First-principles data

| Formula | Symmetry | Functional | Result |
|---|---|---|---|
| orthorhombic ZrTiNb3 | Cmcm | DFT (r2SCAN) | average QTAIM charge of Zr 0.66 e; average QTAIM charge of Ti 0.80 e; average QTAIM charge of Nb -0.49 e |
| tetragonal Tl2V5O13 | I4mm | r2SCAN+U | average QTAIM charge of Tl 0.89 e; average QTAIM charge of V 2.26 e; average QTAIM charge of O -1.01 e |